crystal & case & theory & remark & result \\
\hline
Kr–Ta pair (neutral atoms, isolated) & lowest-energy electronic solution found, vs. two non-interacting atoms & scalar-relativistic MP2 & not checked against measurements; lacks spin-orbit coupling, which matters here & interaction energy (1.8 Å apart) 9.101 eV; interaction energy (2 Å apart) 4.083 eV; interaction energy (2.2 Å apart) 1.849 eV; interaction energy (2.4 Å apart) 0.895 eV; interaction energy (2.6 Å apart) 0.476 eV; interaction energy (2.8 Å apart) 0.270 eV \\
Sr–Au pair (neutral atoms, isolated) & lowest-energy electronic solution found, vs. two non-interacting atoms & scalar-relativistic Hartree-Fock & not checked against measurements & interaction energy (0.35 Å apart) 10189.6 eV; interaction energy (0.4 Å apart) 7027.5 eV; interaction energy (0.45 Å apart) 4939.7 eV; interaction energy (0.5 Å apart) 3505.1 eV; interaction energy (0.6 Å apart) 1889.2 eV; interaction energy (0.7 Å apart) 1102.6 eV \\
an isolated pair of neutral Sb and Hg atoms & lowest electronic state found, relative to the separate atoms & scalar-relativistic LDA & not checked against measurements & interaction energy (0.9 Å apart) 536.5 eV; interaction energy (1 Å apart) 341.5 eV; interaction energy (1.1 Å apart) 219.3 eV; interaction energy (1.2 Å apart) 141.7 eV; interaction energy (1.3 Å apart) 91.30 eV; interaction energy (1.4 Å apart) 58.90 eV \\
an isolated pair of neutral He and Be atoms & lowest electronic state found, relative to the separate atoms & scalar-relativistic r2SCAN & not checked against measurements & interaction energy (0.6 Å apart) 24.96 eV; interaction energy (0.7 Å apart) 15.12 eV; interaction energy (0.8 Å apart) 9.528 eV; interaction energy (0.9 Å apart) 6.340 eV; interaction energy (1 Å apart) 4.496 eV; interaction energy (1.1 Å apart) 3.340 eV \\
Fe–Ru pair (neutral atoms, isolated) & lowest-energy electronic solution found, vs. two non-interacting atoms & scalar-relativistic MP2 & not checked against measurements; far from CCSD(T), as second order isn't enough & interaction energy (1.3 Å apart) 13.38 eV; interaction energy (1.4 Å apart) 3.681 eV; interaction energy (1.5 Å apart) -1.431 eV \\
Mg–Cu pair (neutral atoms, isolated) & lowest-energy electronic solution found, vs. two non-interacting atoms & scalar-relativistic PBE0 & not checked against measurements & interaction energy (0.15 Å apart) 11618.4 eV; interaction energy (0.2 Å apart) 6659.4 eV; interaction energy (0.25 Å apart) 4251.9 eV; interaction energy (0.3 Å apart) 2782.4 eV; interaction energy (0.35 Å apart) 1874.8 eV; interaction energy (0.4 Å apart) 1306.8 eV \\
Mn–Ru pair (neutral atoms, isolated) & lowest-energy electronic solution found, vs. two non-interacting atoms & scalar-relativistic PBE0 & not checked against measurements & interaction energy (0.25 Å apart) 11160.6 eV; interaction energy (0.3 Å apart) 7232.6 eV; interaction energy (0.35 Å apart) 4841.3 eV; interaction energy (0.4 Å apart) 3374.9 eV; interaction energy (0.45 Å apart) 2413.2 eV; interaction energy (0.5 Å apart) 1768.4 eV \\
V–Cs pair (neutral atoms, isolated) & lowest-energy electronic solution found, vs. two non-interacting atoms & scalar-relativistic PBE0 & not checked against measurements & interaction energy (1.3 Å apart) 53.50 eV; interaction energy (1.4 Å apart) 36.13 eV; interaction energy (1.5 Å apart) 24.50 eV; interaction energy (1.6 Å apart) 16.59 eV; interaction energy (1.8 Å apart) 7.483 eV; interaction energy (2 Å apart) 3.297 eV \\